DFT results

## trigonal AgTe in P3̄m1
r2SCAN+rVV10 results
bulk modulus B0: 29 GPa

## AlB2-type NbB₂ in P6/mmm
r²SCAN results
bulk modulus B0: 296 GPa

## La3ThSi8 in C222
r²SCAN results
bulk modulus B0: 89 GPa

## monoclinic Sc₄TiTaMo₄C₁₀ in P2/m
r²SCAN results
bulk modulus B0: 262 GPa

## monoclinic SrPb₃Mn₄S₄Br₈ in Pm
r2SCAN+U+rVV10 results
bulk modulus B0: 38 GPa

## Rb2CuTaTe4 in Fddd
r2SCAN+rVV10 results
bulk modulus B0: 18 GPa

## cubic Ti₂WOs in Fm3̄m
r²SCAN results
bulk modulus B0: 230 GPa

## orthorhombic In₂AlAsSe₃ in P222₁
r2SCAN+rVV10 results
bulk modulus B0: 40 GPa

## VSiF8 in Pmna
r2SCAN+U+rVV10 results
bulk modulus B0: 31 GPa

## PbSe3 in P21/m
r2SCAN+rVV10 results
bulk modulus B0: 20 GPa

## La2NiN2 in I4/mmm
r²SCAN results
bulk modulus B0: 118 GPa

## Cs2PdP2 in Cmcm
r2SCAN+rVV10 results
bulk modulus B0: 25 GPa

## monoclinic NiCrO₂ in P2₁/m
r²SCAN results
bulk modulus B0: 178 GPa

## trigonal BaLaThTe₃ in P3m1
r²SCAN results
bulk modulus B0: 52 GPa

## rhombohedral PtS₂ in R3̄m
r2SCAN+rVV10 results
bulk modulus B0: 48 GPa

## Al5O3N3 in Pmm2
r²SCAN results
bulk modulus B0: 134 GPa

## K3Na3Ni4O8 in P1
r²SCAN results
bulk modulus B0: 35 GPa

## TlPbCuGeO4 in P21/c
r2SCAN+U results
bulk modulus B0: 17 GPa

## trigonal BaTh₅P₄ in P3̄m1
GGA-PBEsol results
bulk modulus B0: 53 GPa

## monoclinic K₄Cu₃O₂(BO₃) in P2₁/m
r2SCAN+U results
bulk modulus B0: 32 GPa

## rhombohedral NdAlO₃
r2SCAN+rVV10 results
bulk modulus B0: 212 GPa

## monoclinic SnAs in C2/m
r2SCAN+rVV10 results
bulk modulus B0: 34 GPa

## orthorhombic Zr₃BeB₅ in Amm2
r²SCAN results
bulk modulus B0: 220 GPa

## cubic Bi₃Al₅O₁₂ in Ia3̄d
r²SCAN results
bulk modulus B0: 174 GPa

## Sr2AuGe3 in P6/mmm
r²SCAN results
bulk modulus B0: 58 GPa

## orthorhombic PaRuGe in Cmcm
r²SCAN results
bulk modulus B0: 165 GPa

## trigonal SrZn₂F₆ in P3̄1m
r²SCAN results
bulk modulus B0: 75 GPa

## monoclinic Ta₂Mo₄C₃N₃ in Cm
r²SCAN results
bulk modulus B0: 360 GPa

## PtO in P42/mmc
r²SCAN results
bulk modulus B0: 211 GPa

## AgO in P42/m
r²SCAN results
bulk modulus B0: 116 GPa

## tetragonal FeAlN₂ in P4̄m2
r²SCAN results
bulk modulus B0: 190 GPa

## hexagonal Hf₂TiWAl₃ in P6mm
r²SCAN results
bulk modulus B0: 146 GPa